Calculations on a TaMoO4(100) slab (space group Cmmm, no. 65) (6.9 Å slab) with HSE06 (remark: doubtful: it includes the strain energy of another functional's geometry) yield a surface energy of 0.9 J/m^2.

Calculations on the (10-10) surface of In5AlAs6 (space group P31m) (6.4 Å film) with PBEsol yield a surface energy of 0.5 J/m^2.